First-principles data

r²SCAN with a full core hole predicts that an O atom (neighbours Ga at 1.83 Å (which has 4 O), Ga at 1.86 Å (4 O), Zn at 2.03 Å (4 O)) in a-GaZnO (Ga:Zn = 1:1) (quenched sample no. 6, free of defects, convolved with a 1 eV broadening function, energies calibrated on the observed peak of ZnO) (remark: not checked against measurements; a learned potential made the glass) has a peak cross-section of the O K-edge absorption (1st of 4 peaks) of 0.97 Mb, a peak cross-section of the O K-edge absorption (2nd of 4 peaks) of 0.90 Mb, a peak cross-section of the O K-edge absorption (3rd of 4 peaks) of 0.81 Mb and a peak cross-section of the O K-edge absorption (4th of 4 peaks) of 0.37 Mb.
PBE0-D3(BJ)//ωB97X-D3(BJ) predicts that the encounter complex in the gas-phase protolytic reaction of MoO₂Br₂ with CH₃SH yielding MoO₂(CH₃S)Br and HBr (singlet spin state) (remark: not checked against measurements) has an enthalpy at 298 K relative to the separated reactants of -35.8 kJ/mol.
r²SCAN-D4//ωB97X-D3(BJ) predicts that the formation of Ta(N(CH₃)₂)4(SiH₃) and SiH₃N(CH₃)₂ from Ta(N(CH₃)₂)5 and Si₂H₆ in the gas phase (remark: not checked against measurements) has an activation enthalpy at 298 K (from separated reactants, singlet path) of 98.9 kJ/mol.
ωB97X-D3(BJ) gives the transition state of the gas-phase reaction Hf(CH3O)3Cp + SiH(OSiH3)3 → HfH(CH3O)2Cp + Si(OCH3)(OSiH3)3 (singlet path, step 1 of 2; second reactant: a molecular model of a hydride; surface modeled: silica) a magnitude of the imaginary frequency of 50 cm-1 and a total Hirshfeld charge on the first reactant's atoms of 0.09 e.